{"formula": "As vacancy near the interface of Al2O3 on cation-terminated In0.5Ga0.5As(001)", "case": "interface 1 (cation-terminated upper (001) face of In0.5Ga0.5As under Al2O3), 2.0 Å into In0.5Ga0.5As", "xc": "r²SCAN", "remark": "one site in one model; one charge is only metastable; includes a wider rearrangement of the stack; the same calculation in HSE06 missed its lab check", "transition level above valence band of In0.5Ga0.5As (+3/+1) [eV]": -0.63, "transition level above valence band of In0.5Ga0.5As (+2/+1) [eV]": -1.20, "transition level above valence band of In0.5Ga0.5As (+1/0) [eV]": 0.43, "transition level above valence band of In0.5Ga0.5As (+1/-1) [eV]": 0.39, "transition level above valence band of In0.5Ga0.5As (0/-1) [eV]": 0.35, "transition level above valence band of In0.5Ga0.5As (-1/-2) [eV]": 1.53}